Formula, Space group, Theory, Result
Zr6CrAl2, P-62m, DFT-r2SCAN, Zr 4d electron count per atom (filled states) 3.0; normalized first moment of the occupied Zr 4d projected density of states about E_F -1.38 eV; Cr 3d electron count per atom (filled states) 5.0; normalized first moment of the occupied Cr 3d projected density of states about E_F -1.99 eV; Al 3p electron count per atom (filled states) 2.4; normalized first moment of the occupied Al 3p projected density of states about E_F -1.91 eV
CsAuSe2S, C2/c, r2SCAN+rVV10 shifted to the HSE06 gap, computed absorption threshold measured from the band-gap energy 0.27 eV; lowest photon energy with direct absorption coefficient α_dir ≥ 10 μm⁻¹ 2.64 eV; direct optical absorption coefficient α at λ = 589 nm 0.00 per μm; maximum theoretical PV efficiency for a 0.5-micrometer-thick absorber (direct absorption only) 13.3 %
Ti3TaZn2, Pmmm, DFT-r2SCAN, ⟨q_Bader⟩(Ti) 1.01 e; ⟨q_Bader⟩(Ta) -0.90 e; ⟨q_Bader⟩(Zn) -1.06 e
Ni(BrO4)2·6H2O, P-3, r2SCAN+rVV10, G-modulus 9.9 GPa; E-modulus 26.2 GPa; Poisson's ratio ν 0.33; theoretical density 2.91 g/cm^3; hydrostatic bulk modulus 25.2 GPa; universal anisotropy 0.77
SrAlSiN3, P21, DFT-r2SCAN, elastic stiffness C11 310 GPa; elastic stiffness C12 70.1 GPa; elastic stiffness C13 128 GPa; elastic stiffness C22 372 GPa; elastic stiffness C23 89.9 GPa; elastic stiffness C33 289 GPa
SrLa4Bi5, Immm, r2SCAN+rVV10, interband contribution to ε_2 at 0.5 eV 18; interband contribution to ε_2 at 0.75 eV 13; interband contribution to ε_2 at 1 eV 12; interband contribution to ε_2 at 1.25 eV 10; interband contribution to ε_2 at 1.5 eV 9.3; interband contribution to ε_2 at 2 eV 7.8
KHgI3·H2O, Pna21, r2SCAN+rVV10, G-modulus 5.4 GPa; E-modulus 14.1 GPa; Poisson's ratio ν 0.32; theoretical density 4.71 g/cm^3; hydrostatic bulk modulus 12.9 GPa; universal anisotropy 0.31
Zr2Rh5Si, Pbam, DFT-r2SCAN, electronic density of states at the Fermi level N(E_F) 0.43 per eV per atom
Ti5S8, Pm, r2SCAN+rVV10, G-modulus 30.7 GPa; E-modulus 77.5 GPa; Poisson's ratio ν 0.26; theoretical density 3.51 g/cm^3; hydrostatic bulk modulus 49.8 GPa; universal anisotropy 3.4
CaLaN, P3m1, r2SCAN+rVV10, interband contribution to ε_2 at 0.5 eV 32; interband contribution to ε_2 at 0.75 eV 38; interband contribution to ε_2 at 1 eV 26; interband contribution to ε_2 at 1.25 eV 13; interband contribution to ε_2 at 1.5 eV 8.8; interband contribution to ε_2 at 2 eV 5.5
C12H18Mn3N4O18, P-1, r2SCAN+U+rVV10, bulk modulus B_0 36 GPa
SrLaAuSeS2, Cmcm, r2SCAN+rVV10, band-gap shift per unit pressure 33.4 meV/GPa; computed derivative of the band gap with respect to ln V -1.64 eV; computed hydrostatic deformation potential of the lowest direct gap (dE/d ln V) -1.64 eV; hydrostatic bulk modulus 49.1 GPa
La2MgNi3Ga4, P-4m2, DFT-r2SCAN, magnitude of the Mg quadrupole coupling constant 1.63 MHz; highest Mg NQR frequency 0.490 MHz
Sr2RhTaO6, Fm-3m, DFT-HSE06, computed E_gap 3.30 eV
AuNpCl6, P-1, DFT-HSE06, computed E_gap 1.93 eV
Ti4CuSnC2, P-6m2, DFT-r2SCAN, Drude plasma frequency 3.53 eV; Fermi-surface rms average of v_F 3.48 ×10⁵ m/s; interconnect figure of merit ρλ 15.1 ×10⁻¹⁶ Ω m²; minimum plasma energy ħω_p 2.48 eV; largest principal value of ω_p 3.95 eV; figure of merit ρλ along the optimal transport axis 12.4 ×10⁻¹⁶ Ω m²